the gas-phase ligand exchange NbF5 + SiH2I2 → NbF4I + SiH2FI was studied in ωB97M-V//ωB97X-D3(BJ), where its Eckart tunnelling factor κ at 100 °C for the highest TS equals 1, its Eckart tunnelling factor κ at 200 °C for the highest TS equals 1, its Eckart tunnelling factor κ at 300 °C for the highest TS equals 1 and its Eckart tunnelling factor κ at 400 °C for the highest TS equals 1.

the gas-phase reaction HF + Si(OSiH3)3 → H + SiF(OSiH3)3 (second reactant: a molecular model of an E′ centre, which is a threefold Si with an unpaired electron; surface modeled: silica) was studied in ωB97M-V//ωB97X-D3(BJ), where its Eckart tunnelling factor κ at 100 °C for the highest TS equals 1.1, its Eckart tunnelling factor κ at 200 °C for the highest TS equals 1.1, its Eckart tunnelling factor κ at 300 °C for the highest TS equals 1 and its Eckart tunnelling factor κ at 400 °C for the highest TS equals 1.

the vapor-phase abstraction reaction of Si(OCH3)4 with hydrogen atoms producing Si(OCH2)(OCH3)3 and H2 was studied in ωB97M-V//ωB97X-D3(BJ), where its Eckart tunnelling factor κ at 100 °C for the highest TS equals 3.9, its Eckart tunnelling factor κ at 200 °C for the highest TS equals 2.3, its Eckart tunnelling factor κ at 300 °C for the highest TS equals 1.8 and its Eckart tunnelling factor κ at 400 °C for the highest TS equals 1.5.

Within ωB97M-V//ωB97X-D3(BJ), the gas-phase reaction CH3C(O)OH + cyclo[OSiH2OSiH2OSiH2OSiH2] → CH3C(O)OSiH2OSiH2OSiH2OSiH2OH (second reactant: a molecular model of a siloxane ring of four Si; surface modeled: silica) is found to have an Eckart tunnelling factor κ at 100 °C for the highest TS of 1, an Eckart tunnelling factor κ at 200 °C for the highest TS of 1, an Eckart tunnelling factor κ at 300 °C for the highest TS of 1 and an Eckart tunnelling factor κ at 400 °C for the highest TS of 1.

Within ωB97M-V//ωB97X-D3(BJ), the gas-phase abstraction MoO2I2 + SiCl3 → MoO2I + SiCl3I is found to have an Eckart tunnelling factor κ at 100 °C for the highest TS of 1, an Eckart tunnelling factor κ at 200 °C for the highest TS of 1, an Eckart tunnelling factor κ at 300 °C for the highest TS of 1 and an Eckart tunnelling factor κ at 400 °C for the highest TS of 1.

the gas-phase insertion WF6 + SiF2 → W(SiF3)F5 was studied in ωB97M-V//ωB97X-D3(BJ) (ωB97X-V for some structures), where its Eckart tunnelling factor κ at 100 °C for the highest TS equals 1, its Eckart tunnelling factor κ at 200 °C for the highest TS equals 1, its Eckart tunnelling factor κ at 300 °C for the highest TS equals 1 and its Eckart tunnelling factor κ at 400 °C for the highest TS equals 1.

Within ωB97M-V//ωB97X-D3(BJ), the gas-phase ligand exchange Cu(iPr-amd) + AlCl3 → CuCl + Al(iPr-amd)Cl2 (iPr-amd: N,N'-diisopropylacetamidinate) is found to have an Eckart tunnelling factor κ at 100 °C for the highest TS of 1, an Eckart tunnelling factor κ at 200 °C for the highest TS of 1, an Eckart tunnelling factor κ at 300 °C for the highest TS of 1 and an Eckart tunnelling factor κ at 400 °C for the highest TS of 1.

Within ωB97M-V//ωB97X-D3(BJ), the reaction of Ga(CH3)3 with CH3OH to form Ga(CH3O)(CH3)2 and CH4 in the gas phase is found to have an Eckart tunnelling factor κ at 100 °C for the highest TS of 3.6, an Eckart tunnelling factor κ at 200 °C for the highest TS of 2.1, an Eckart tunnelling factor κ at 300 °C for the highest TS of 1.7 and an Eckart tunnelling factor κ at 400 °C for the highest TS of 1.5.

the reaction of TaI5 with HCl to form TaClI4 and HI in the gas phase was studied in ωB97M-V//ωB97X-D3(BJ), where its Eckart tunnelling factor κ at 100 °C for the highest TS equals 1.3, its Eckart tunnelling factor κ at 200 °C for the highest TS equals 1.2, its Eckart tunnelling factor κ at 300 °C for the highest TS equals 1.1 and its Eckart tunnelling factor κ at 400 °C for the highest TS equals 1.1.

the gas-phase protolysis WH2Cp2 + CH3OH → WH(CH3O)Cp2 + H2 was studied in ωB97M-V//ωB97X-D3(BJ), where its Eckart tunnelling factor κ at 100 °C for the highest TS equals 4.9, its Eckart tunnelling factor κ at 200 °C for the highest TS equals 2.4, its Eckart tunnelling factor κ at 300 °C for the highest TS equals 1.7 and its Eckart tunnelling factor κ at 400 °C for the highest TS equals 1.5.

the gas-phase ligand exchange Ni(EtCp)2 + AlH3 → NiH(EtCp) + AlH2(EtCp) was studied in ωB97M-V//ωB97X-D3(BJ), where its Eckart tunnelling factor κ at 100 °C for the highest TS equals 1, its Eckart tunnelling factor κ at 200 °C for the highest TS equals 1, its Eckart tunnelling factor κ at 300 °C for the highest TS equals 1 and its Eckart tunnelling factor κ at 400 °C for the highest TS equals 1.

the TiCl3 + CH3Cl abstraction channel of the gas-phase TiCl4 + CH3 reaction was studied in ωB97M-V//ωB97X-D3(BJ), where its Eckart tunnelling factor κ at 100 °C for the highest TS equals 1.4, its Eckart tunnelling factor κ at 200 °C for the highest TS equals 1.2, its Eckart tunnelling factor κ at 300 °C for the highest TS equals 1.1 and its Eckart tunnelling factor κ at 400 °C for the highest TS equals 1.1.

Within ωB97M-V//ωB97X-D3(BJ), the gas-phase ligand exchange Ir(acac)(cod) + Si2H6 → IrH(cod) + CH3C(O)CHC(CH3)OSiH2SiH3 (acac: acetylacetonate, cod: 1,5-cyclooctadiene) is found to have an Eckart tunnelling factor κ at 100 °C for the highest TS of 1, an Eckart tunnelling factor κ at 200 °C for the highest TS of 1, an Eckart tunnelling factor κ at 300 °C for the highest TS of 1 and an Eckart tunnelling factor κ at 400 °C for the highest TS of 1.

the Al(C2H4)(C2H5)2 + CH4 abstraction channel of the gas-phase Al(C2H5)3 + CH3 reaction was studied in ωB97M-V//ωB97X-D3(BJ), where its Eckart tunnelling factor κ at 100 °C for the highest TS equals 7.7, its Eckart tunnelling factor κ at 200 °C for the highest TS equals 3.3, its Eckart tunnelling factor κ at 300 °C for the highest TS equals 2.2 and its Eckart tunnelling factor κ at 400 °C for the highest TS equals 1.8.

Within ωB97M-V//ωB97X-D3(BJ), the gas-phase reaction Ru(chd)(CO)2 + Si(CH3)(OSiH3)3 → Ru(Si(OSiH3)3)(CH3)(chd)(CO)2 (second reactant: a molecular model of a methyl; surface modeled: a low-k organosilicate; chd: 1,3-cyclohexadiene) is found to have an Eckart tunnelling factor κ at 100 °C for the highest TS of 1, an Eckart tunnelling factor κ at 200 °C for the highest TS of 1, an Eckart tunnelling factor κ at 300 °C for the highest TS of 1 and an Eckart tunnelling factor κ at 400 °C for the highest TS of 1.

Within ωB97M-V//ωB97X-D3(BJ), the gas-phase reaction SiCl(CH3)3 + Si(OSiH3)3 → Si(CH3)3 + SiCl(OSiH3)3 (second reactant: a molecular model of an E′ centre, which is a threefold Si with an unpaired electron; surface modeled: silica) is found to have an Eckart tunnelling factor κ at 100 °C for the highest TS of 1, an Eckart tunnelling factor κ at 200 °C for the highest TS of 1, an Eckart tunnelling factor κ at 300 °C for the highest TS of 1 and an Eckart tunnelling factor κ at 400 °C for the highest TS of 1.

the vapor-phase conversion of IrCl3 and Si2H6 into IrHCl2 and SiH3SiH2Cl by exchange of ligands was studied in ωB97M-V//ωB97X-D3(BJ), where its Eckart tunnelling factor κ at 100 °C for the highest TS equals 1, its Eckart tunnelling factor κ at 200 °C for the highest TS equals 1, its Eckart tunnelling factor κ at 300 °C for the highest TS equals 1 and its Eckart tunnelling factor κ at 400 °C for the highest TS equals 1.

Within ωB97M-V//ωB97X-D3(BJ), the gas-phase reaction HfCpCl3 + Si(OCH3)(OSiH3)3 → Hf(OSi(OSiH3)3)Cl3 + cyclo[CH(CH3)CHCHCHCH] (second reactant: a molecular model of a methoxy group; surface modeled: silica) (remark: another of the model's groups binds in the highest saddle, which may lie too low) is found to have an Eckart tunnelling factor κ at 100 °C for the highest TS of 1.3, an Eckart tunnelling factor κ at 200 °C for the highest TS of 1.2, an Eckart tunnelling factor κ at 300 °C for the highest TS of 1.1 and an Eckart tunnelling factor κ at 400 °C for the highest TS of 1.1.

Within ωB97M-V//ωB97X-D3(BJ), the gas-phase protolysis Mo(CH2CHCH2)Cp(CO)2 + HCOOH → Mo(CH2CHCH2)(HCOO)(CO)2 + CpH is found to have an Eckart tunnelling factor κ at 100 °C for the highest TS of 2.9, an Eckart tunnelling factor κ at 200 °C for the highest TS of 1.9, an Eckart tunnelling factor κ at 300 °C for the highest TS of 1.5 and an Eckart tunnelling factor κ at 400 °C for the highest TS of 1.4.

the vapor-phase conversion of RhCl3 and Zn(C2H5)2 into Rh(C2H5)Cl2 and Zn(C2H5)Cl by exchange of ligands was studied in ωB97M-V//ωB97X-D3(BJ), where its Eckart tunnelling factor κ at 100 °C for the highest TS equals 1, its Eckart tunnelling factor κ at 200 °C for the highest TS equals 1, its Eckart tunnelling factor κ at 300 °C for the highest TS equals 1 and its Eckart tunnelling factor κ at 400 °C for the highest TS equals 1.

the gas-phase ligand exchange RuOF4 + Al(CH3)3 → RuO(CH3)F3 + Al(CH3)2F was studied in ωB97M-V//ωB97X-D3(BJ) (ωB97X-V for some structures), where its Eckart tunnelling factor κ at 100 °C for the highest TS equals 1, its Eckart tunnelling factor κ at 200 °C for the highest TS equals 1, its Eckart tunnelling factor κ at 300 °C for the highest TS equals 1 and its Eckart tunnelling factor κ at 400 °C for the highest TS equals 1.

Within ωB97M-V//ωB97X-D3(BJ) (ωB97X-V for some structures), the gas-phase reaction WCl5 + Si(NH2)4 → W(NHSi(NH2)3)Cl4 + HCl (second reactant: a molecular model of an amino group; surface modeled: silicon nitride) (remark: another of the model's groups binds in the highest saddle, which may lie too low) is found to have an Eckart tunnelling factor κ at 100 °C for the highest TS of 1, an Eckart tunnelling factor κ at 200 °C for the highest TS of 1, an Eckart tunnelling factor κ at 300 °C for the highest TS of 1 and an Eckart tunnelling factor κ at 400 °C for the highest TS of 1.

the gas-phase abstraction Ir(MeCp)(chd) + OH → Ir(cyclo[C(CH2)CHCHCHCH])(chd) + H2O (chd: 1,3-cyclohexadiene) was studied in ωB97M-V//ωB97X-D3(BJ), where its Eckart tunnelling factor κ at 100 °C for the highest TS equals 1.1, its Eckart tunnelling factor κ at 200 °C for the highest TS equals 1, its Eckart tunnelling factor κ at 300 °C for the highest TS equals 1 and its Eckart tunnelling factor κ at 400 °C for the highest TS equals 1.

the gas-phase silylation SiH3N(CH3)2 + SiH2Cl2 → SiH3SiHCl2 + HN(CH3)2 was studied in ωB97M-V//ωB97X-D3(BJ), where its Eckart tunnelling factor κ at 100 °C for the highest TS equals 1, its Eckart tunnelling factor κ at 200 °C for the highest TS equals 1, its Eckart tunnelling factor κ at 300 °C for the highest TS equals 1 and its Eckart tunnelling factor κ at 400 °C for the highest TS equals 1.

Within ωB97M-V//ωB97X-D3(BJ), the gas-phase reaction Hf(CH3O)3Cp + B(OH)(OSiH3)2 → Hf(OB(OSiH3)2)(CH3O)3 + CpH (second reactant: a molecular model of boron's hydroxyl; surface modeled: silica) (remark: another of the model's groups binds in the highest saddle, which may lie too low) is found to have an Eckart tunnelling factor κ at 100 °C for the highest TS of 3.8, an Eckart tunnelling factor κ at 200 °C for the highest TS of 2.2, an Eckart tunnelling factor κ at 300 °C for the highest TS of 1.7 and an Eckart tunnelling factor κ at 400 °C for the highest TS of 1.5.

the vapor-phase conversion of TaF5 and Al(CH3)3 into Ta(CH3)F4 and Al(CH3)2F by exchange of ligands was studied in ωB97M-V//ωB97X-D3(BJ), where its Eckart tunnelling factor κ at 100 °C for the highest TS equals 1, its Eckart tunnelling factor κ at 200 °C for the highest TS equals 1, its Eckart tunnelling factor κ at 300 °C for the highest TS equals 1 and its Eckart tunnelling factor κ at 400 °C for the highest TS equals 1.

Within ωB97M-V//ωB97X-D3(BJ), the vapor-phase oxidative addition (OA) step RhCl(CO)2 + H2 → RhH2Cl(CO)2 is found to have an Eckart tunnelling factor κ at 100 °C for the highest TS of 1, an Eckart tunnelling factor κ at 200 °C for the highest TS of 1, an Eckart tunnelling factor κ at 300 °C for the highest TS of 1 and an Eckart tunnelling factor κ at 400 °C for the highest TS of 1.

Within ωB97M-V//ωB97X-D3(BJ), the gas-phase silylation reaction Co(CH2CHCH2)(CO)3 + Si2H6 → Co(SiH3)(CO)3 + SiH3CH2CHCH2 is found to have an Eckart tunnelling factor κ at 100 °C for the highest TS of 1, an Eckart tunnelling factor κ at 200 °C for the highest TS of 1, an Eckart tunnelling factor κ at 300 °C for the highest TS of 1 and an Eckart tunnelling factor κ at 400 °C for the highest TS of 1.

the In(CH2)(CH3)2 + CH4 abstraction channel of the gas-phase In(CH3)3 + CH3 reaction was studied in ωB97M-V//ωB97X-D3(BJ), where its Eckart tunnelling factor κ at 100 °C for the highest TS equals 11, its Eckart tunnelling factor κ at 200 °C for the highest TS equals 4, its Eckart tunnelling factor κ at 300 °C for the highest TS equals 2.5 and its Eckart tunnelling factor κ at 400 °C for the highest TS equals 1.9.

Within ωB97M-V//ωB97X-D3(BJ), the gas-phase reaction HfCpCl3 + SiH(OSiH3)3 → Hf(Si(OSiH3)3)Cl3 + CpH (second reactant: a molecular model of a hydride; surface modeled: silica) (remark: another of the model's groups binds in the highest saddle, which may lie too low) is found to have an Eckart tunnelling factor κ at 100 °C for the highest TS of 1, an Eckart tunnelling factor κ at 200 °C for the highest TS of 1, an Eckart tunnelling factor κ at 300 °C for the highest TS of 1 and an Eckart tunnelling factor κ at 400 °C for the highest TS of 1.

Within ωB97M-V//ωB97X-D3(BJ), the vapor-phase conversion of TiBr4 and Zn(C2H5)2 into Ti(C2H5)Br3 and Zn(C2H5)Br by exchange of ligands is found to have an Eckart tunnelling factor κ at 100 °C for the highest TS of 1, an Eckart tunnelling factor κ at 200 °C for the highest TS of 1, an Eckart tunnelling factor κ at 300 °C for the highest TS of 1 and an Eckart tunnelling factor κ at 400 °C for the highest TS of 1.

Within ωB97M-V//ωB97X-D3(BJ), the gas-phase protolysis NbCl5 + HI → NbCl4I + HCl is found to have an Eckart tunnelling factor κ at 100 °C for the highest TS of 1.3, an Eckart tunnelling factor κ at 200 °C for the highest TS of 1.2, an Eckart tunnelling factor κ at 300 °C for the highest TS of 1.1 and an Eckart tunnelling factor κ at 400 °C for the highest TS of 1.1.